Calculated properties

Q: What does r²SCAN+rVV10 give for Pb6As2S11 in P-3, no. 147?
A: The net magnetic moment is 0.00 μB/atom.

Q: What does PBE give for TiFeRh2 in Fm-3m, no. 225?
A: The net magnetic moment is 0.97 μB/atom.